Simulation summary

| compound | space group | method | polycrystalline shear modulus in the Voigt-Reuss-Hill approximation [GPa] | Young's modulus (Voigt–Reuss–Hill average) [GPa] | C11 [GPa] | C12 [GPa] | C13 [GPa] | C33 [GPa] |
|---|---|---|---|---|---|---|---|---|
| In3Al2P5 | R3m | PET-OMat-S (machine-learned potential) | 35.74 | 91.06 | 120.1 | 43.85 | 35.72 | 133.5 |